DFT results

When Ga4P2BiSb (space group P-4m2) is calculated with DFT-PBEsol, the bulk modulus is 61 GPa.
We ran DFT-PBEsol on Al2In3As3P2 (space group R3m) and found that its bulk modulus is 66 GPa.
When PtIr3Mo4 (space group Cmm2) is calculated with DFT-PBEsol, the bulk modulus is 331 GPa.
We ran MACE-MPA-0+D3(BJ) (machine-learned potential) on AlGa4P3As2 (space group R3m) and found that its bulk modulus is 85 GPa.
When AlInTe3 (space group R32) is calculated with PET-OMAD-S (machine-learned potential), the bulk modulus is 52 GPa.
When ordered Zr2Al0.5Ga0.5 (space group I422) is calculated with PET-OMAD-S (machine-learned potential), the bulk modulus is 92 GPa.
We ran rVV10 on AsSb3Se3Te3 (space group Pm) and found that its bulk modulus is 31 GPa.
When Nb4B2SnP (space group P-6m2) is calculated with DFT-PBEsol, the bulk modulus is 188 GPa.
We ran DFT-PBEsol on SnAl4Co5 (space group P4/mmm) and found that its bulk modulus is 186 GPa.
We ran DFT (r2SCAN) on Sn2Li2RbCsS4 (space group Cm) and found that its bulk modulus is 16 GPa.
We ran HSEsol on ZrPtSi2 (space group R-3m) and found that its bulk modulus is 172 GPa.
When PtCoGeSi (space group Pmn21) is calculated with MACE-MPA-0 (machine-learned potential), the bulk modulus is 163 GPa.
When TaS2H (space group R3m) is calculated with optB88-vdW, the bulk modulus is 61 GPa.
When InAl3P2Sb2 (space group R3m) is calculated with optB88-vdW, the bulk modulus is 57 GPa.
We ran MACE-MPA-0+D3(BJ) (machine-learned potential) on AuBGeO4 (space group I-4) and found that its bulk modulus is 142 GPa.
When BiAl2LiO6 (space group R3) is calculated with DFT-PBEsol, the bulk modulus is 152 GPa.
We ran DFT-PBEsol on HfLi3NaS4 (space group P-43m) and found that its bulk modulus is 23 GPa.
We ran Stillinger-Weber (force field) on Zn3CdSTe3 (space group R3m) and found that its bulk modulus is 63 GPa.
We ran PET-OMAD-S (machine-learned potential) on AgSrAs (space group P6_3/mmc) and found that its bulk modulus is 53 GPa.
We ran hybrid DFT (HSE06) on In2Ni (space group P4/mmm) and found that its bulk modulus is 89 GPa.
When Ba2CaF6 (space group Immm) is calculated with DFT-PBEsol, the bulk modulus is 67 GPa.
When ZnCd3SeTe3 (space group Pmm2) is calculated with PET-MAD-S 1.6 (machine-learned potential), the bulk modulus is 42 GPa.
When Ca4PBr5 (space group C2/m) is calculated with DFT (r2SCAN), the bulk modulus is 23 GPa.
We ran MACE-MPA-0 (machine-learned potential) on BSiAsN4 (space group R3) and found that its bulk modulus is 124 GPa.
When Na2SiSeO6 (space group R3) is calculated with SevenNet-0 (machine-learned potential), the bulk modulus is 91 GPa.
We ran PBE0 on ZnMgCsBO3Br2 (space group R3) and found that its bulk modulus is 34 GPa.
When Sn2CoAuPd (space group P3m1) is calculated with PET-OMat-S (machine-learned potential), the bulk modulus is 109 GPa.
When Ta2TiSb (space group Ama2) is calculated with PET-OMat-S (machine-learned potential), the bulk modulus is 152 GPa.
We ran DFT (LDA) on In3P2As (space group Pmn2_1) and found that its bulk modulus is 68 GPa.
When WPd6Zn (space group P4/mmm) is calculated with MACE-MPA-0 (machine-learned potential), the bulk modulus is 183 GPa.
When Ni3LaSi (space group P4mm) is calculated with MACE-MPA-0 (machine-learned potential), the bulk modulus is 102 GPa.
We ran rVV10 on PtTi4S5Se5 (space group P3m1) and found that its bulk modulus is 40 GPa.